First-principles data

Q: What does DFT (PBEsol) give for LiZn3 (P6_3/mmc)?
A: The PBEsol temperature derivative of pressure at constant volume and 300 K is 5.13 MPa/K and the PBEsol Bα² (α = mean linear CTE at 300 K) is 41.0 J/(m³ K²).

Q: What does DFT (PBEsol) give for NbO6Sr2Ti (I4/m)?
A: The PBEsol temperature derivative of pressure at constant volume and 300 K is 5.12 MPa/K and the mismatch of mean α_L(300–1000 K) with 11 × 10⁻⁶ K⁻¹ (DFT-PBEsol) is 0.2 ppm/°C.